First-principles data

When a Si vacancy near the interface of SiO2 on Si0.75Ge0.25(110) strained to Si (4.5 Å into the Si0.75Ge0.25 from interface 2, at a site bonded to 1 Ge + 3 Si) is calculated with HSE06 (remark: one site in one model; a broken-symmetry spin state; this method missed its lab check; includes rebonding), the vertical level above valence band of Si0.75Ge0.25 (charge 0 to -1) is 0.69 eV, the relaxation energy after the vertical transition (charge 0 to -1) is 0.27 eV, the vertical level above valence band of Si0.75Ge0.25 (charge -1 to 0) is 0.13 eV, the relaxation energy after the vertical transition (charge -1 to 0) is 0.30 eV and the mass-weighted displacement ΔQ between the charge states (0/-1) is 2.5 amu^½ Å.
We ran HSE06 on a Ge vacancy near the pseudomorphic Si0.75Ge0.25/Si(001) interface (in the Si0.75Ge0.25, 4.9 Å away from interface 1, site bonded to 1 germanium and 3 silicon atoms) (remark: one site in one model; this method missed its lab check; includes rebonding) and found that its vertical level above valence band of Si0.75Ge0.25 (charge -1 to -2) is 0.98 eV, its relaxation energy after the vertical transition (charge -1 to -2) is 0.26 eV, its vertical level above valence band of Si0.75Ge0.25 (charge -2 to -1) is 0.44 eV, its relaxation energy after the vertical transition (charge -2 to -1) is 0.28 eV and its mass-weighted displacement ΔQ between the charge states (-1/-2) is 6.9 amu^½ Å.